Calculated properties

DFT (PBEsol) run on clean (2 × 1) Si(001) surface, band of the Ge-Si stretch of SiH bonded to two Cl and Ge (mixed with the motion of the slab's own bonds; one mode per cell) at the reacting site after the step SiH2Cl2(g) → SiHCl2* + H* (at the two atoms of one dimer (bare Si and bare Ge)), 2.4 nm² cell (remark: not checked against measurements; the product may have lower forms) finished: IR intensity per cell from the dynamic dipole normal to the surface = 0.0 km/mol
rev-vdW-DF2 run on (0001)-oriented β-Si3N4 with 6.0 NH2 and 6.0 NH surface species per nm², band of the scissor of NH2 bonded to Si (one mode per cell) at the reacting site after the step N-MoCl4* + NH3 → N-MoCl3(NH2)* + HCl (earlier: MoCl5 binds at N-H and loses Cl as HCl; one surface proton had also moved), 1.5 nm² cell (remark: not checked against measurements; the product may have lower forms) finished: IR intensity per cell from the dynamic dipole normal to the surface = 20 km/mol
DFT (PBEsol) run on α-cristobalite SiO2(101) surface with 4.9 single silanol groups per nm², band of the skeletal bend at CH bonded to two C and Ru (mixed with the bend of CH bonded to two C and Ru; skeletal bend at Ru bonded to five C and two O; the higher in wavenumber of 2 such; one mode per cell) at the reacting site after the step O-H* + RuCp2 → O-Ru(C5H5)* + CpH, 1.6 nm² cell (remark: not checked against measurements; the product may have lower forms; rough, from few k-points) finished: infrared band strength per cell, summed over the two in-plane axes = 14 km/mol
DFT (PBEsol) run on NH2/H-terminated AlN(10-10) (one NH2 on each surface Al, one H on each surface N), band of the antisymmetric C-H stretch of CH3 bonded to N (mixed with the C-H stretch of CH3 bonded to N; the lower in wavenumber of 2 such; 5 modes per cell) at the reacting site after the step N-H* + Hf(NMe2)4 → N-Hf(NMe2)3* + HNMe2, 0.9 nm² cell (remark: not checked against measurements; the product may have lower forms; rough, from few k-points) finished: infrared band strength per cell, summed over the two in-plane axes = 230 km/mol
DFT (PBEsol) run on hydroxylated α-Al2O3(0001) with a bridging OH density of 15.3 nm⁻², band of the O-H stretch of weakly hydrogen-bonded OH bonded to two Al (3 modes per cell) at the reacting site after the step O-H* + HfCl4 → O-HfCl3* + HCl, 1.4 nm² cell (remark: not checked against measurements; the product may have lower forms) finished: IR intensity per cell from the dynamic dipole normal to the surface = 310 km/mol
DFT (PBEsol) run on hydroxylated (-111)-oriented monoclinic HfO2 surface with 2.3 × 10¹⁴ terminal and 2.3 × 10¹⁴ bridging OH per cm², band of the bend of OH bonded to Hf (one mode per cell) at the reacting site before the step OH* + CF3COOH → O2CCF3* + H2O, 1.3 nm² cell (remark: not checked against measurements) finished: IR intensity per cell from the dynamic dipole normal to the surface = 18 km/mol
r2SCAN+rVV10 run on otherwise H-terminated Ge(001)-2×1, band of the rock of SiH3 bonded to Ge (4 modes per cell) at the reacting site after the step Si2H6(g) → SiH3* + SiH3* (at the two atoms of one dimer (bare Ge and bare Ge)), 2.6 nm² cell (remark: not checked against measurements; this method's intensities are noisy on Si and Ge, and weak ones by twofold or more; the product may have lower forms) finished: IR intensity per cell from the dynamic dipole normal to the surface = 1.0 km/mol
DFT (PBEsol) run on pristine Ru(0001) slab, band of the skeletal bend at C bonded to two C and N (mixed with the skeletal bend at CH bonded to two C and Ru; the 3rd highest in wavenumber of 3 such; one mode per cell) at the reacting site after the step aniline → NHPh* + H* (aniline dissociates at a bond to H), 1.0 nm² cell (remark: not checked against measurements; the product may have lower forms) finished: IR intensity per cell from the dynamic dipole normal to the surface = 0.3 km/mol